Calculated properties

When Er₂HfSeS₄ in Pnma is calculated with r²SCAN, the shear modulus is 51 GPa and the Young's modulus is 129 GPa. When Y₂CTe in Fd3̄m is calculated with r²SCAN, the magnetic moment is 0.00 μB per atom. When Ga₄As₄H₄IBr₃ in Pm is calculated with HSE, the theoretical band gap is 1.55 eV. We ran r²SCAN on MgAl₂SiN₄ in Pmn2₁ (temperature: 300, grain: 20) and found that its lattice thermal conductivity along c at 300 K by the Boltzmann equation in r2SCAN is 105.72 W/(m K). When rhombohedral KNbO₃ in R3m is calculated with DD-RSH-CAM with spin-orbit coupling, the theoretical excess of the least direct gap over the band gap by DD-RSH-CAM is 0.97 eV. We ran Boltzmann transport at a constant relaxation time (r²SCAN's bands fitted to HSE06's, with spin-orbit coupling) on TiSe₃ in P2₁/m and found that its Seebeck coefficient with 10²¹ electrons per cm³ at 600 K from the bands alone is -112 μV/K, its conductivity mass with 10²¹ holes per cm³ at 600 K is 0.93 mₑ, its Seebeck coefficient with 10²¹ holes per cm³ at 600 K from the bands alone is 75 μV/K, its ratio of the best axis's peak power factor with electrons at 600 K to the worst axis's at that doping is 63.5, its ratio of the best axis's peak power factor with holes at 600 K to the worst axis's at that doping is 49.3 and its complexity factor with 10²¹ electrons per cm³ at 600 K is 10.2. We ran r²SCAN+rVV10 on Pr4As3 in I-43d (remark: 4f levels left out) and found that its theoretical band gap is 0.00 eV. When AgScS2 in R3m is calculated with G0W0 with spin-orbit coupling, the theoretical band gap is 2.43 eV.